Formula & Symmetry & Theory & Result \\
\hline
NbPt6S8Se9Te3V3 & P3, #143 & r²SCAN & atomic volume 23.1 A^3/atom \\
intermetallic MnFeCo2(110) & Fm-3m, #225 & r²SCAN & surface energy 2.58 J m-2 \\